Compound, Space group, Case, Theory, out-of-plane strain normal to (0001) [%]
In2PSb, "P3m1, trigonal", "biaxial ε_∥ = -1%, (0001) plane", DFT-LDA, 0.567
Li2TaNbO6, "R-3, rhombohedral", "biaxial ε_∥ = -2.4%, (0001) plane", GGA-PBEsol, 1.785
Mg5Zn3O8, "R3m, rhombohedral", "biaxial ε_∥ = -0.5%, (0001) plane", GGA-PBE, 0.205
alpha-quartz SiO2, "P3_221, trigonal", "biaxial ε_∥ = +1%, (0001) plane", GGA-PBE, -0.225
Pd6GeBi, "R-3m, rhombohedral", "biaxial ε_∥ = +1.5%, (0001) plane", r2SCAN meta-GGA, -1.322
Cd4SSe2Te, "P3m1, trigonal", "biaxial ε_∥ = +2%, (0001) plane", GGA-PBEsol, -1.865
SnSi7C8, "P3m1, trigonal", "biaxial ε_∥ = -1.2%, (0001) plane", r2SCAN meta-GGA, 0.251
Li2NbBiO6, "R3, rhombohedral", "biaxial ε_∥ = -2%, (0001) plane", GGA-PBEsol, 0.829
CoAl, "R-3m, rhombohedral", "biaxial ε_∥ = -1%, (0001) plane", GGA-PBEsol, 0.525
GaAl2N3, "P3m1, trigonal", "biaxial ε_∥ = +2%, (0001) plane", GGA-PBE, -0.716
Janus SnSSe, P3m1, +1% biaxial strain in the (0001) plane, PBE+D3(BJ), -1.033
In3Ga2Sb5, R3m, +0.75% biaxial strain in the (0001) plane, GGA-PBEsol, -0.441
In2AlAs2Sb, "P3m1, trigonal", "biaxial ε_∥ = -2.4%, (0001) plane", GGA-PBEsol, 1.490
MoRe3S4Te4, "R3m, rhombohedral", "biaxial ε_∥ = -3%, (0001) plane", GGA-PBE, 2.582
Ru6Rh7Co, "P3m1, trigonal", "biaxial ε_∥ = -2%, (0001) plane", GGA-PBE, 1.255
HfTi4C2N3, "R3m, rhombohedral", "biaxial ε_∥ = +1%, (0001) plane", r2SCAN meta-GGA, -0.521
Mo4S4SeTe3, "P3m1, trigonal", "biaxial ε_∥ = -1%, (0001) plane", rev-vdW-DF2, 0.418
WSSe, "P-6m2, hexagonal", "biaxial ε_∥ = -1%, (0001) plane", PBE+D3(BJ), 0.360
Co5Cu3, "P-6m2, hexagonal", "biaxial ε_∥ = +2.4%, (0001) plane", GGA-PBE, -1.511
Cu2Ti3TeP6O24, "R3, rhombohedral", "biaxial ε_∥ = -3%, (0001) plane", r2SCAN meta-GGA, 3.008
InGaZnO4, "R3m, rhombohedral", "biaxial ε_∥ = +1%, (0001) plane", GGA-PBE, -0.948
ScAuSi, P-6m2, -1% biaxial strain in the (0001) plane, r2SCAN meta-GGA, 0.784
HfCrSb2, "P-3m1, trigonal", "biaxial ε_∥ = -1%, (0001) plane", GGA-PBEsol, 1.325
MoPt, "P-6m2, hexagonal", "biaxial ε_∥ = -1%, (0001) plane", GGA-PBEsol, 0.723
Ti2CSn MAX phase, -, "biaxial ε_∥ = +1.6%, (0001) plane", GGA-PBEsol, -0.867
Ga5AlN6, "P31m, trigonal", "biaxial ε_∥ = +1.5%, (0001) plane", GGA-PBEsol, -0.727
4H-SiC, "P6_3mc, hexagonal", "biaxial ε_∥ = +3%, (0001) plane", GGA-PBE, -0.525
ZrMoN2, "P-6m2, hexagonal", "biaxial ε_∥ = +1%, (0001) plane", GGA-PBEsol, -0.559
Zr2CN, "R-3m, rhombohedral", "biaxial ε_∥ = +0.5%, (0001) plane", GGA-PBE, -0.298
GaAl3S6, "R3, rhombohedral", "biaxial ε_∥ = -0.8%, (0001) plane", GGA-PBE, 0.477
Hf2Zr2C3N, R-3m, +2.4% biaxial strain in the (0001) plane, GGA-PBEsol, -1.295
alpha-Si3N4, -, "biaxial ε_∥ = +3%, (0001) plane", GGA-PBE, -1.487